Simulation summary

We ran DFT (r2SCAN) on V3Mo5 (P4/mmm) and found that its lattice constant a is 3.083 Å, its lattice constant c is 12.32 Å, its density is 8.968 g/cm³, its mean distance to the nearest neighbour is 2.664 Å, its shortest distance from Mo to its first shell of neighbours is 2.655 Å and its longest distance from Mo to its first shell of neighbours is 2.683 Å.
When wurtzite ZnSe (P63mc) (+1% uniaxial strain along [11-20], other dimensions held) is calculated with DFT (r2SCAN), the energy relative to the unstrained cell is 0.744 meV/atom and the uniaxial stress, positive in tension is 1.039 GPa.
We ran HSEsol on Cu2HgSnSTe3 (Cm) (at 3 GPa) (remark: doubtful) and found that its computed band gap is 0.57 eV.
When NiRh₂MgC (P4/mmm, no. 123) is calculated with DFT (LDA), the formation energy is -0.28 eV/atom.
We ran BEEF-vdW on GaHf₄Si (I422, no. 97) and found that its density of states within about 0.2 eV of the Fermi level is 0.729 states/eV per atom.
We ran mTASK on BaSr2CaSe4 (Cmmm) (+1.5% biaxial strain in the (010) plane, other dimensions held) and found that its computed smallest direct gap is 4.087 eV.
When WCu4Al3 (I4/mmm) is calculated with SevenNet-l3i5 (machine-learned potential), the lowest optical phonon at the zone centre (negative if imaginary) is 109.6 cm⁻¹.
When HfSnSe2Te2 (P3m1) is calculated with r2SCAN+rVV10, the formation energy is -0.75 eV/atom.
When ordered Mg₀.₂Hg₀.₂Zn₀.₆Se (R3m, no. 160) is calculated with DFT (PBEsol), the elastic Debye temperature is 224.3 K.
We ran DFT (PBEsol) on ordered W₀.₅Mo₀.₅Ru (P4/mmm, no. 123) and found that its phonon-limited resistivity at 300 K is 13.5 μΩ cm.
When Ga₂BNAs₂ (Cm, no. 8) is calculated with TM, the density of states within about 0.4 eV of the Fermi level is 0.101 states/eV per atom.
When Al₂ZnPtSr (I4mm, no. 107) is calculated with DFT (PBEsol), the bulk modulus is 76 GPa.